Calculated properties

amorphous In-Ga-Zn oxide (In:Ga:Zn = 4:1:1), O atom (bonded to 3 In and 1 Ga; 2.48 Å from the defect) at an O vacancy (charge 0; the missing O was bonded to 2 In and 2 Ga; nearest metals Ga at 1.5 Å, Ga at 1.7 Å, In at 2.3 Å, In at 2.4 Å and Ga at 3.4 Å)
functional: HSE06 on r2SCAN geometries
remark: such values missed their lab check; a learned potential made the glass; the structure isn't a minimum in HSE06
nuclear quadrupole coupling constant C_Q of ¹⁷O: 3.13 MHz